Relaxed structures from a DFT study of these cases:
- an N vacancy with added S near the interface of SiO2 on the polar faces of GaN
- an N vacancy near the interface of SiO2 on the polar faces of GaN

They can include metastable forms and reference structures, such as a clean host or a free molecule. Learned potentials proposed many of the starting structures, and made any amorphous part.

A periodic cell (Ga79H6N74O73SSi33, net moment 1 μB), relaxed in r2SCAN:
266
Lattice="11.4786 0 0 -0.4415 11.4701 0 0.483 -0.349 25.1699" pbc="T T T"
N 2.29 8.88 0.428
N 8.454 7.237 0.499
N 4.589 11.144 0.582
N 9.373 4.216 0.69
N 6.243 4.916 0.733
N 3.214 5.767 0.707
N 0.109 6.511 0.708
N 5.405 8.045 0.674
N 1.881 0.495 0.842
N 1.006 3.505 0.839
N 10.704 9.596 0.816
N 7.718 10.383 0.819
N 10.31 1.222 0.892
N 7.191 1.96 0.876
N 4.103 2.762 0.952
Ga 10.248 7.768 1.243
Ga 4.065 9.382 1.201
Ga 3.716 0.919 1.325
Ga 8.008 5.467 1.256
Ga 1.872 7.093 1.254
Ga 7.193 8.581 1.31
Ga 1.022 10.124 1.313
Ga 6.754 0.146 1.358
Ga 8.97 2.464 1.421
Ga 2.756 4.033 1.433
Ga 11.115 4.771 1.351
Ga 4.99 6.236 1.359
Ga 0.558 1.741 1.488
Ga 5.875 3.22 1.509
Ga 9.448 10.923 1.473
N 8.056 5.533 3.249
N 1.895 7.082 3.237
N 10.249 7.812 3.235
N 4.084 9.354 3.203
N 6.749 0.16 3.318
N 3.678 0.931 3.308
N 11.144 4.761 3.308
N 4.979 6.292 3.3
N 7.186 8.573 3.264
N 1.02 10.107 3.272
N 0.579 1.72 3.408
N 8.947 2.476 3.373
N 5.865 3.228 3.421
N 2.762 4.019 3.368
N 9.413 10.884 3.396
Ga 1.913 0.419 3.942
Ga 9.376 4.276 3.95
Ga 3.21 5.814 3.948
Ga 0.121 6.559 3.89
Ga 8.504 7.3 3.924
Ga 5.407 8.086 3.901
Ga 2.345 8.848 3.921
Ga 10.737 9.582 3.927
Ga 7.63 10.357 3.946
Ga 4.542 11.119 3.936
Ga 10.284 1.208 4.005
Ga 7.187 1.936 3.993
Ga 4.083 2.716 3.987
Ga 0.993 3.516 3.991
Ga 6.309 5.034 3.962
N 1.902 0.428 5.891
N 10.285 1.201 5.949
N 7.174 1.956 5.93
N 4.083 2.732 5.937
N 0.993 3.509 5.926
N 9.383 4.28 5.904
N 6.3 5.04 5.911
N 3.226 5.811 5.902
N 0.137 6.559 5.865
N 8.508 7.318 5.897
N 5.421 8.085 5.87
N 2.349 8.855 5.886
N 10.748 9.603 5.878
N 7.63 10.369 5.899
N 4.549 11.129 5.897
Ga 3.659 0.928 6.54
Ga 0.594 1.708 6.541
Ga 8.94 2.487 6.524
Ga 5.862 3.254 6.547
Ga 2.756 4.029 6.536
Ga 11.152 4.784 6.541
Ga 1.898 7.076 6.532
Ga 10.294 7.833 6.501
Ga 7.173 8.601 6.534
Ga 4.116 9.354 6.55
Ga 1.023 10.129 6.54
Ga 9.406 10.86 6.524
Ga 6.752 0.17 6.561
Ga 8.053 5.531 6.554
Ga 4.99 6.315 6.565
N 6.766 0.181 8.515
N 3.659 0.937 8.486
N 0.606 1.708 8.493
N 8.926 2.491 8.451
N 5.859 3.272 8.499
N 2.733 4.042 8.477
N 11.148 4.783 8.499
N 8.041 5.531 8.523
N 5.004 6.314 8.539
N 1.91 7.082 8.493
N 10.294 7.85 8.457
N 7.178 8.612 8.501
N 4.14 9.358 8.505
N 1.034 10.148 8.501
N 9.422 10.852 8.47
Ga 10.271 1.209 8.996
Ga 4.065 2.755 9.047
Ga 8.52 7.334 8.988
Ga 7.173 1.984 9.134
Ga 9.383 4.246 9.13
Ga 3.242 5.787 9.138
Ga 0.121 6.577 9.096
Ga 2.368 8.886 9.113
Ga 1.921 0.445 9.19
Ga 0.987 3.495 9.157
Ga 6.281 5.024 9.242
Ga 5.438 8.09 9.238
Ga 10.765 9.614 9.167
Ga 7.666 10.388 9.167
Ga 4.552 11.151 9.152
N 10.251 1.215 10.876
N 3.99 2.803 10.928
N 0.184 6.585 11.039
N 7.146 2.023 11.092
N 0.932 3.452 11.135
N 9.395 4.18 11.054
N 3.251 5.785 11.118
N 2.371 8.884 11.062
N 10.852 9.655 11.118
N 7.713 10.457 11.128
N 4.546 11.197 11.092
N 5.422 8.093 11.209
N 1.959 0.478 11.254
N 6.211 4.963 11.283
S 8.562 7.327 11.292
Ga 1.957 7.089 11.404
Ga 0.459 1.618 11.646
Ga 6.762 0.246 11.718
Ga 3.77 1.08 11.713
Ga 8.959 2.398 11.691
Ga 5.697 3.134 11.732
Ga 11.133 4.801 11.683
Ga 9.545 10.951 11.663
Ga 2.709 3.999 11.789
Ga 8.003 5.189 11.896
Ga 4.092 9.421 11.896
Ga 1.116 10.147 11.884
Ga 4.95 6.328 11.979
Ga 10.656 7.94 12.035
Ga 7.015 8.856 11.987
O 10.966 0.284 13.176
O 4.862 2.064 13.195
H 2.702 3.96 13.307
O 11.086 5.271 13.421
O 6.694 0.004 13.486
O 9.053 2.026 13.467
H 10.713 8.064 13.545
O 8.393 5.098 13.618
O 1.426 9.755 13.626
O 4.789 6.293 13.801
O 7.255 9.024 13.759
Si 9.88 0.901 14.282
Si 9.803 5.281 14.381
Si 7.036 10.47 14.466
Si 4.922 2.42 14.808
O 3.052 7.97 14.784
O 8.505 11.134 14.789
O 6.082 3.571 14.9
Si 2.352 9.434 14.894
O 3.524 10.562 14.968
Si 3.886 6.615 15.109
O 3.454 2.917 15.265
O 2.746 5.452 15.311
O 9.731 6.662 15.261
O 9.932 4.085 15.432
O 10.67 1.549 15.532
O 5.303 1.19 15.767
O 6.079 10.331 15.775
O 0.932 3.461 15.852
Si 2.457 3.991 15.951
O 7.418 5.743 16.027
Si 4.656 11.071 16.01
Si 10.881 3.033 16.161
Si 6.806 4.228 16.206
O 1.522 9.47 16.27
Si 8.607 6.821 16.406
O 4.738 6.754 16.525
O 8.263 8.409 16.607
O 7.845 3.163 16.836
O 10.509 9.835 16.869
O 5.611 4.417 17.293
O 2.742 4.067 17.514
Si 0.508 9.548 17.498
Si 9.03 9.558 17.478
O 4.117 10.768 17.5
O 10.337 3.037 17.706
O 8.113 10.88 17.706
Si 5.273 5.909 17.84
O 9.155 6.359 17.863
Si 8.764 3.064 18.179
O 0.533 8.143 18.329
O 0.955 10.765 18.495
O 6.623 6.396 18.651
Si 2.781 4.831 18.916
O 4.09 5.796 18.938
Si 4.811 -0.244 19.032
Si 7.96 0.174 19.031
O 8.438 1.709 18.977
O 9.364 9.078 18.998
O 6.374 0.093 19.139
O 1.47 5.752 19.134
Si 8.146 5.91 19.056
O 8.339 4.297 19.158
O 3.999 1.135 19.305
Si 0.992 7.228 19.587
Si 1.17 -0.187 20.024
O 2.877 3.624 19.965
O 3.941 9.996 20.014
O 1.645 1.339 20.292
Si 3.11 2.068 20.298
O 2.259 7.944 20.289
Si 9.432 10.014 20.329
O 8.594 6.59 20.448
O 8.095 10.911 20.365
O 10.645 11.084 20.366
O 11.238 7.006 20.637
Si 2.806 9.314 20.952
O 1.576 10.361 21.044
Si 9.789 7.297 21.284
O 9.579 8.895 21.467
O 3.931 2.192 21.682
O 5.35 0.05 22.309
O 3.223 8.935 22.482
Si 4.832 1.481 22.798
O 9.661 6.723 22.821
O 5.739 8.971 23.382
O 4.91 4.475 23.502
O 11.07 4.587 23.534
O 2.322 5.072 23.547
O 1.09 7.672 23.513
O 6.046 2.248 23.562
O 9.77 2.24 23.61
O 8.358 4.421 23.62
O 6.977 6.579 23.647
O 1.126 1.22 23.72
O 7.789 -0.231 23.782
O 4.283 6.922 23.788
Si 2.261 8.722 23.786
O 8.34 8.654 23.795
Ga 5.603 10.71 23.753
O 9.918 10.675 23.805
Ga 0.751 5.915 23.914
Si 8.532 7.067 23.926
O 1.618 10.223 23.871
O 3.71 1.028 23.953
Si 9.787 3.781 24.034
Ga 6.6 4.018 23.951
Ga 10.86 0.915 24.086
Si 3.773 5.401 24.079
Si 5.737 7.576 24.072
Si 8.451 10.188 24.216
Si 2.307 0.299 24.252
H 7.647 1.582 25.02
H 1.501 3.105 24.985
H 11.137 9.364 24.968
H 4.662 2.446 25.107

A periodic cell (Ga79H6N74O73SSi33, net moment 1 μB), relaxed in r2SCAN:
266
Lattice="11.4786 0 0 -0.4415 11.4701 0 0.483 -0.349 25.1699" pbc="T T T"
N 2.292 8.85 0.424
N 8.451 7.202 0.499
N 4.585 11.114 0.585
N 9.373 4.182 0.687
N 6.242 4.882 0.734
N 3.215 5.734 0.698
N 0.11 6.48 0.701
N 5.403 8.014 0.669
N 1.876 0.462 0.84
N 1.003 3.467 0.836
N 10.699 9.561 0.814
N 7.712 10.356 0.83
N 10.307 1.19 0.893
N 7.189 1.926 0.882
N 4.101 2.724 0.954
Ga 1.873 7.061 1.25
Ga 10.245 7.733 1.243
Ga 4.064 9.349 1.202
Ga 3.709 0.883 1.334
Ga 11.115 4.738 1.346
Ga 8.007 5.432 1.257
Ga 7.19 8.549 1.311
Ga 1.018 10.09 1.308
Ga 6.747 0.114 1.369
Ga 8.968 2.43 1.425
Ga 2.754 3.998 1.424
Ga 4.989 6.204 1.354
Ga 0.554 1.704 1.493
Ga 5.871 3.185 1.512
Ga 9.446 10.89 1.478
N 8.052 5.489 3.248
N 1.892 7.041 3.232
N 10.244 7.769 3.234
N 4.081 9.314 3.2
N 6.743 0.118 3.328
N 3.669 0.886 3.315
N 11.14 4.716 3.304
N 4.977 6.25 3.293
N 7.182 8.532 3.265
N 1.014 10.066 3.266
N 0.573 1.673 3.412
N 8.943 2.429 3.377
N 5.859 3.184 3.424
N 2.757 3.973 3.357
N 9.41 10.841 3.4
Ga 9.371 4.23 3.947
Ga 3.209 5.766 3.936
Ga 0.117 6.514 3.885
Ga 8.498 7.256 3.923
Ga 5.401 8.044 3.9
Ga 2.34 8.81 3.914
Ga 10.735 9.538 3.929
Ga 4.535 11.075 3.944
Ga 1.905 0.371 3.954
Ga 10.28 1.162 4.017
Ga 7.181 1.895 4
Ga 4.074 2.673 3.99
Ga 0.992 3.469 3.988
Ga 6.302 4.991 3.962
Ga 7.627 10.315 3.952
N 1.89 0.369 5.906
N 7.167 1.905 5.938
N 4.07 2.68 5.941
N 0.991 3.449 5.921
N 9.372 4.223 5.899
N 6.291 4.989 5.909
N 3.227 5.751 5.883
N 0.131 6.503 5.858
N 8.5 7.265 5.897
N 5.412 8.037 5.867
N 2.342 8.816 5.873
N 10.743 9.551 5.881
N 7.629 10.32 5.905
N 4.541 11.08 5.903
N 10.279 1.144 5.965
Ga 3.648 0.876 6.547
Ga 8.934 2.432 6.532
Ga 5.848 3.203 6.547
Ga 2.746 3.983 6.546
Ga 11.145 4.719 6.524
Ga 8.044 5.475 6.548
Ga 1.909 7.029 6.497
Ga 10.288 7.78 6.492
Ga 7.162 8.55 6.531
Ga 9.406 10.799 6.542
Ga 6.744 0.117 6.564
Ga 0.59 1.657 6.555
Ga 4.98 6.265 6.566
Ga 4.104 9.302 6.557
Ga 1.014 10.067 6.564
N 1.935 7.032 8.424
N 6.758 0.12 8.518
N 3.64 0.877 8.494
N 0.598 1.647 8.514
N 8.921 2.427 8.464
N 5.837 3.214 8.498
N 2.715 3.993 8.488
N 11.136 4.699 8.474
N 8.028 5.466 8.522
N 4.993 6.263 8.532
N 10.29 7.78 8.453
N 7.172 8.557 8.497
N 4.126 9.301 8.508
N 1.014 10.071 8.538
N 9.426 10.774 8.501
Ga 10.266 1.138 9.009
Ga 0.174 6.501 8.998
Ga 8.51 7.271 8.959
Ga 7.154 1.928 9.123
Ga 4.04 2.701 9.052
Ga 9.373 4.191 9.123
Ga 4.536 11.09 9.149
Ga 1.905 0.373 9.209
Ga 0.976 3.436 9.175
Ga 6.254 4.969 9.235
Ga 3.219 5.756 9.168
Ga 5.429 8.035 9.235
Ga 2.36 8.789 9.155
Ga 10.758 9.52 9.207
Ga 7.657 10.327 9.176
N 10.243 1.116 10.889
N 3.956 2.731 10.937
N 0.287 6.458 10.866
N 7.128 1.972 11.074
N 9.379 4.127 11.073
N 3.256 5.732 11.095
N 2.367 8.79 11.067
N 7.702 10.401 11.138
N 4.533 11.145 11.093
N 0.898 3.395 11.199
N 5.422 8.045 11.209
N 1.923 0.391 11.271
N 6.182 4.9 11.274
S 8.492 7.27 11.28
N 10.829 9.481 11.272
Ga 11.119 4.803 11.606
Ga 6.745 0.2 11.703
Ga 3.736 1.008 11.7
Ga 0.436 1.543 11.694
Ga 8.943 2.326 11.658
Ga 5.672 3.076 11.723
Ga 9.531 10.862 11.717
Ga 2.713 3.979 11.791
Ga 1.975 7.001 11.763
Ga 10.655 7.62 11.828
Ga 7.956 5.117 11.89
Ga 4.064 9.356 11.874
Ga 1.147 10.032 11.915
Ga 4.918 6.279 11.97
Ga 6.974 8.832 12.022
O 10.705 5.999 13.099
O 10.941 0.295 13.209
O 4.889 2.078 13.215
H 2.693 3.945 13.317
H 1.688 6.959 13.268
O 9.004 2.041 13.448
O 6.704 -0.017 13.474
O 8.252 5.182 13.645
O 1.414 9.752 13.686
O 4.793 6.382 13.802
O 7.329 9.034 13.777
Si 9.846 0.95 14.285
Si 9.667 5.562 14.295
Si 7.047 10.478 14.477
Si 4.975 2.47 14.812
O 8.493 11.185 14.832
O 6.09 3.667 14.88
O 3.163 8.107 14.955
Si 2.374 9.52 14.951
O 3.496 10.707 14.992
O 10.218 4.29 15.079
Si 3.928 6.697 15.136
O 9.616 6.872 15.246
O 3.531 2.973 15.32
O 2.796 5.524 15.339
O 10.628 1.69 15.49
O 5.408 1.256 15.773
O 1.026 3.485 15.771
O 6.062 10.333 15.762
Si 10.941 3.195 16.011
Si 2.523 4.056 15.961
O 7.377 5.878 16.029
Si 4.68 11.145 16.013
Si 6.806 4.341 16.172
O 1.522 9.59 16.314
Si 8.525 6.98 16.431
O 4.789 6.79 16.55
O 7.945 3.332 16.711
O 8.189 8.555 16.66
O 10.495 9.911 16.874
O 5.659 4.461 17.318
O 10.378 3.313 17.541
O 2.712 4.138 17.541
Si 0.49 9.624 17.523
Si 9.017 9.681 17.503
O 4.175 10.857 17.518
O 8.102 11.001 17.703
O 9.14 6.492 17.849
Si 5.292 5.953 17.867
Si 8.829 3.215 18.076
O 0.513 8.198 18.316
O 0.911 10.825 18.549
O 6.629 6.466 18.679
O 8.54 1.843 18.86
Si 2.781 4.898 18.945
Si 4.855 -0.143 19.047
Si 7.994 0.333 19.017
O 4.105 5.841 18.956
O 9.365 9.214 19.022
O 8.377 4.394 19.102
Si 8.16 6.002 19.053
O 6.404 0.286 19.159
O 1.483 5.835 19.183
O 3.985 1.202 19.311
Si 0.998 7.324 19.594
O 2.892 3.695 19.999
O 4.014 10.077 20.023
Si 1.186 -0.11 20.077
O 2.27 8.072 20.248
O 1.631 1.431 20.302
Si 3.11 2.133 20.317
O 8.616 6.656 20.447
Si 9.427 10.122 20.372
O 8.136 11.088 20.359
O 10.683 11.131 20.489
O 11.247 7.139 20.654
Si 2.862 9.403 20.954
O 1.67 10.491 21.074
Si 9.787 7.38 21.3
O 9.504 8.967 21.487
O 3.938 2.212 21.7
O 5.353 0.045 22.313
O 3.244 8.953 22.476
Si 4.827 1.473 22.808
O 9.67 6.753 22.817
O 5.735 8.952 23.382
O 4.923 4.47 23.486
O 11.061 4.578 23.526
O 2.325 5.033 23.541
O 1.124 7.636 23.488
O 6.041 2.231 23.58
O 9.772 2.22 23.602
O 8.363 4.41 23.616
O 6.973 6.555 23.638
O 1.118 1.187 23.715
O 7.784 -0.255 23.786
O 4.272 6.906 23.782
O 8.318 8.628 23.819
Si 2.28 8.698 23.775
O 9.908 10.647 23.814
Ga 5.596 10.691 23.757
O 3.7 1.003 23.948
Ga 0.76 5.889 23.909
Si 8.528 7.042 23.928
O 1.61 10.188 23.874
Si 9.788 3.759 24.032
Ga 6.603 4.001 23.956
Ga 10.853 0.888 24.089
Si 3.775 5.377 24.07
Si 5.733 7.553 24.067
Si 2.3 0.267 24.25
Si 8.441 10.163 24.23
H 7.642 1.547 25.026
H 1.496 3.061 24.982
H 11.13 9.332 24.967
H 4.668 2.402 25.11

A periodic cell (Ga79H6N74O73SSi33, charge -1), relaxed in r2SCAN:
266
Lattice="11.4786 0 0 -0.4415 11.4701 0 0.483 -0.349 25.1699" pbc="T T T"
N 2.282 8.871 0.419
N 8.446 7.228 0.491
N 4.579 11.133 0.577
N 9.362 4.205 0.677
N 6.235 4.906 0.725
N 3.207 5.756 0.695
N 0.1 6.501 0.694
N 5.398 8.034 0.664
N 1.87 0.484 0.834
N 0.996 3.493 0.827
N 10.694 9.586 0.804
N 7.706 10.373 0.81
N 10.299 1.213 0.883
N 7.18 1.948 0.871
N 4.092 2.75 0.946
Ga 1.863 7.082 1.25
Ga 10.239 7.759 1.239
Ga 4.057 9.37 1.201
Ga 3.705 0.907 1.329
Ga 11.105 4.76 1.343
Ga 8 5.458 1.254
Ga 7.184 8.57 1.31
Ga 1.01 10.113 1.311
Ga 6.743 0.135 1.361
Ga 8.958 2.454 1.418
Ga 2.746 4.022 1.427
Ga 4.981 6.226 1.355
Ga 0.547 1.731 1.486
Ga 5.864 3.209 1.506
Ga 9.437 10.912 1.47
N 8.042 5.521 3.238
N 1.882 7.069 3.223
N 10.234 7.8 3.221
N 4.072 9.342 3.196
N 6.733 0.147 3.316
N 3.665 0.917 3.304
N 11.129 4.747 3.293
N 4.967 6.28 3.291
N 7.172 8.561 3.258
N 1.006 10.094 3.262
N 0.565 1.707 3.399
N 8.932 2.463 3.364
N 5.851 3.217 3.415
N 2.748 4.005 3.355
N 9.398 10.872 3.387
Ga 1.898 0.406 3.945
Ga 9.362 4.264 3.948
Ga 3.197 5.799 3.944
Ga 0.104 6.545 3.885
Ga 8.491 7.288 3.925
Ga 5.393 8.074 3.906
Ga 2.331 8.835 3.919
Ga 10.722 9.568 3.927
Ga 7.615 10.345 3.949
Ga 4.527 11.104 3.943
Ga 10.269 1.195 4.005
Ga 7.172 1.925 3.995
Ga 4.068 2.705 3.989
Ga 0.979 3.503 3.989
Ga 6.295 5.022 3.965
N 0.115 6.542 5.841
N 1.884 0.413 5.886
N 10.267 1.188 5.94
N 7.156 1.941 5.926
N 4.065 2.718 5.933
N 0.977 3.494 5.914
N 9.363 4.267 5.891
N 6.282 5.027 5.905
N 3.211 5.793 5.886
N 8.491 7.305 5.886
N 5.403 8.073 5.872
N 2.334 8.84 5.872
N 10.729 9.588 5.867
N 7.611 10.355 5.895
N 4.529 11.113 5.902
Ga 3.637 0.917 6.543
Ga 0.575 1.696 6.545
Ga 8.925 2.476 6.526
Ga 2.735 4.019 6.544
Ga 11.134 4.772 6.545
Ga 1.873 7.055 6.521
Ga 10.281 7.815 6.513
Ga 7.161 8.584 6.539
Ga 1.003 10.109 6.543
Ga 9.391 10.844 6.529
Ga 6.736 0.157 6.564
Ga 5.843 3.242 6.553
Ga 8.037 5.521 6.559
Ga 4.968 6.298 6.571
Ga 4.091 9.335 6.562
N 8.904 2.476 8.444
N 1.882 7.054 8.445
N 10.28 7.83 8.445
N 6.742 0.17 8.52
N 3.635 0.927 8.488
N 0.586 1.686 8.486
N 5.837 3.26 8.499
N 2.711 4.031 8.472
N 11.126 4.76 8.479
N 8.02 5.518 8.514
N 4.98 6.299 8.536
N 7.165 8.597 8.502
N 4.111 9.34 8.53
N 1.016 10.122 8.486
N 9.396 10.838 8.461
Ga 10.251 1.192 9.001
Ga 8.518 7.316 9.022
Ga 7.157 1.979 9.138
Ga 4.037 2.754 9.054
Ga 9.368 4.238 9.128
Ga 2.302 8.814 9.111
Ga 4.527 11.155 9.129
Ga 1.89 0.416 9.199
Ga 0.961 3.48 9.165
Ga 6.262 5.015 9.249
Ga 3.191 5.794 9.173
Ga 0.114 6.56 9.156
Ga 5.436 8.058 9.212
Ga 10.744 9.586 9.196
Ga 7.653 10.374 9.172
N 10.215 1.222 10.875
N 3.98 2.78 10.934
N 9.361 4.177 11.045
N 0.179 6.528 11.021
N 2.316 8.81 11.039
N 7.119 2.004 11.092
N 0.915 3.414 11.132
N 3.234 5.772 11.084
N 10.834 9.686 11.104
N 7.689 10.447 11.131
N 4.518 11.177 11.124
N 1.944 0.452 11.239
N 5.397 8.1 11.242
N 6.197 4.957 11.284
S 8.598 7.336 11.293
Ga 4.025 9.38 11.481
Ga 11.124 4.815 11.648
Ga 9.549 10.942 11.636
Ga 6.764 0.233 11.73
Ga 3.72 1.079 11.724
Ga 0.436 1.593 11.662
Ga 8.939 2.411 11.686
Ga 5.682 3.131 11.73
Ga 2.684 4.013 11.766
Ga 1.875 6.994 11.787
Ga 7.997 5.231 11.883
Ga 1.076 10.095 11.851
Ga 4.885 6.282 11.971
Ga 7.056 8.814 11.984
Ga 10.734 7.926 12.534
O 11.01 0.346 13.161
O 4.866 2.076 13.215
H 2.696 3.961 13.29
H 1.875 6.977 13.312
O 11.071 5.131 13.43
O 6.682 0.017 13.5
O 9.042 2.038 13.468
O 8.369 5.095 13.617
O 1.671 9.857 13.561
O 4.8 6.322 13.805
O 7.193 9.029 13.767
Si 9.905 0.929 14.258
Si 9.788 5.251 14.368
Si 7.056 10.488 14.459
O 8.546 11.131 14.736
Si 4.936 2.458 14.818
O 6.1 3.606 14.915
O 3.239 8.099 14.941
Si 2.455 9.514 14.908
O 3.609 10.659 14.982
Si 3.944 6.656 15.137
O 9.749 6.645 15.247
O 3.47 2.965 15.272
O 2.777 5.521 15.369
O 10.687 1.571 15.521
O 9.897 4.095 15.476
O 5.349 1.266 15.818
O 0.938 3.516 15.849
O 6.15 10.4 15.811
Si 2.468 4.041 15.952
Si 4.729 11.141 16.038
O 7.457 5.726 16.071
Si 10.895 3.054 16.155
Si 6.838 4.214 16.232
O 1.53 9.569 16.227
Si 8.651 6.811 16.409
O 4.827 6.735 16.543
O 8.301 8.401 16.619
O 7.863 3.131 16.86
O 10.528 9.858 16.879
O 5.658 4.393 17.34
O 2.751 4.066 17.523
Si 0.541 9.586 17.476
Si 9.056 9.555 17.488
O 4.172 10.804 17.518
O 10.375 3.028 17.712
O 8.135 10.874 17.73
Si 5.325 5.895 17.861
O 9.203 6.366 17.875
Si 8.805 3.053 18.187
O 0.588 8.173 18.299
O 0.982 10.793 18.492
O 6.667 6.386 18.684
Si 2.807 4.845 18.913
O 4.125 5.797 18.945
O 8.496 1.704 19.006
O 9.4 9.076 19.008
Si 4.848 -0.218 19.052
Si 7.995 0.177 19.053
O 1.503 5.779 19.125
Si 8.194 5.905 19.062
O 6.408 0.127 19.179
O 8.391 4.294 19.164
O 4.022 1.154 19.324
Si 1.025 7.257 19.567
Si 1.194 -0.166 20.02
O 2.894 3.647 19.977
O 3.975 10.015 20.025
O 1.656 1.363 20.287
Si 3.123 2.09 20.303
O 2.286 7.972 20.28
Si 9.466 10.014 20.337
O 8.124 10.902 20.384
O 10.672 11.091 20.369
O 8.639 6.585 20.457
O 11.273 7.032 20.621
Si 2.832 9.335 20.955
O 1.609 10.391 21.04
Si 9.827 7.303 21.288
O 9.618 8.898 21.478
O 3.933 2.203 21.695
O 5.346 0.047 22.309
O 3.229 8.944 22.487
Si 4.827 1.476 22.803
O 9.684 6.726 22.826
O 5.741 8.963 23.374
O 4.909 4.471 23.489
O 11.068 4.575 23.522
O 2.32 5.064 23.533
O 1.096 7.66 23.495
O 6.042 2.241 23.567
O 9.765 2.233 23.593
O 8.354 4.413 23.602
O 6.98 6.574 23.634
O 1.118 1.21 23.709
O 7.78 -0.239 23.771
O 4.282 6.914 23.775
O 8.339 8.648 23.78
Si 2.258 8.716 23.783
Ga 5.594 10.7 23.755
O 9.907 10.671 23.794
O 3.7 1.016 23.947
Ga 0.747 5.905 23.907
Si 8.536 7.063 23.919
O 1.603 10.213 23.863
Si 9.781 3.772 24.024
Ga 6.596 4.013 23.95
Ga 10.851 0.909 24.083
Si 3.769 5.393 24.069
Si 5.737 7.567 24.064
Si 2.296 0.288 24.247
Si 8.442 10.181 24.209
H 7.633 1.569 25.014
H 1.49 3.09 24.973
H 11.127 9.357 24.957
H 4.654 2.433 25.102
